crystal	space group	case	method	result
CuW	P4/mmm	(001)-plane biaxial strain: -3%, cell clamped out of plane	GGA-PBEsol	density of states N(E) averaged over approximately EF ± 0.2 eV 0.649 states/eV per atom; mean magnitude of the group velocity on the Fermi surface 5.864 10⁵ m/s; strain energy per atom 47.57 meV/atom; average in-plane stress (tensile positive) -19.95 GPa
GeBi3SbSe7	P3m1	-	optB88-vdW	ΔHf -0.4 eV atom⁻¹